{"compound": "TaMoAs2S4", "space_group": "#10", "method": "r²SCAN", "E_f [eV per atom]": -0.8}
{"compound": "Sc2W3N6", "space_group": "#193", "method": "r²SCAN", "net spin moment [μB per atom]": 0.0}
{"compound": "indium oxyiodide", "space_group": "#59", "method": "r²SCAN+rVV10", "average volume per atom [Å³/atom]": 24}
{"compound": "2H-copper indium oxide", "space_group": "#194", "method": "r²SCAN+rVV10", "net spin moment [μB per atom]": 0.0}
{"compound": "chalcopyrite copper aluminum ditelluride", "method": "r²SCAN+rVV10", "E_f [eV per atom]": -0.4}
{"compound": "2H-cadmium iodide", "space_group": "#164", "system": "(0001) surface plane", "method": "r²SCAN+rVV10", "γ_surf [J m-2]": 0.1}
{"compound": "Na8HgCd3Cl16", "space_group": "#6", "method": "r²SCAN", "density [g cm⁻³]": 3.16, "formation energy ΔE_cp relative to the most competing phases [meV atom⁻¹]": 42, "E_coh per atom [eV per atom]": 2.87}
{"compound": "YZrF7", "space_group": "P21", "method": "r²SCAN", "net spin moment [μB per atom]": 0.0}
{"compound": "Ca on 3-plane Si on GaP(110)", "method": "r²SCAN", "electron barrier height [eV]": 1.27}
{"compound": "Rb2Cd2O3", "space_group": "#12", "method": "r²SCAN+rVV10", "average volume per atom [Å³/atom]": 20}
{"compound": "V2MoO8", "space_group": "#8", "method": "r²SCAN", "net spin moment [μB per atom]": 0.0}
{"compound": "Rh3In5Sn2", "space_group": "Fmmm", "method": "r²SCAN", "net spin moment [μB per atom]": 0.0}